DFT results

| crystal | symmetry | case | theory | remark | E_vac − E_VBM [eV] | measured |
|---|---|---|---|---|---|---|
| scheelite-type BaMoO4 | I41/a | (001) surface, 12.6 Å film | HISS | - | 8.68 | - |
| monoclinic Ba4Bi2S (010) | C2/m | 9.6 Å film | GGA-PBEsol | - | 2.18 | - |
| trigonal ZrP2O6F2 | P-3m1 | 2D slab, 3 layers | r2SCAN+D3(BJ)-ATM | - | 8.31 | - |
| tetragonal In4AlP4As (100) | I-4m2 | 4.1 Å film | GGA-PBEsol | - | 5.24 | - |
| Sb6SeTe8 | - | neutral tellurium-site vacancy (VTe) (site 2 of 4) in a sheet, 30-atom cell | GGA-PBEsol | doubtful | 4.67 | - |
| InSbS | C2/m | sheet, 1 layer | r2SCAN+D4 | - | 5.55 | - |
| monoclinic Ba2MgO3 (001) | C2/c | 6.2 Å film | GGA-PBEsol | - | 4.21 | - |
| orthorhombic ordered Sn0.5Ge0.5Te | Pmc2_1 | 2D slab, 3 layers | rVV10 | doubtful | 3.96 | - |
| orthorhombic ordered CdSe0.5Te0.5 (100) | Pmn2_1 | 8.9 Å film | HSE06@PBE | - | 5.98 | - |
| SrSiAs2 | I-42d | (110) surface, 5.0 Å film | N12-SX | - | 4.57 | - |
| RbAlS2 | Ama2 | (110) surface, 7.8 Å film | GGA-PBEsol | - | 5.37 | - |
| triclinic SnAu2F8 | P-1 | 2D slab, 2 layers | vdW-DF-cx | - | 8.90 | - |
| monoclinic Ba2CN2I2 (010) | C2/m | 4.7 Å film | r2SCAN+SOC | - | 5.42 | - |
| monoclinic SiO2 (001) | P2_1/c | 12.3 Å film | r2SCAN+D3(BJ)-ATM | - | 8.63 | SiO2 (amorphous): ionisation energy = 9.4 eV |
| monoclinic Rb2P2MnS6 (010) | P2_1/c | 6.1 Å film | r²SCAN | - | 4.32 | - |
| rhombohedral YI3 | R-3 | 2D slab, 1 layer | SCAN+rVV10 | - | 6.83 | - |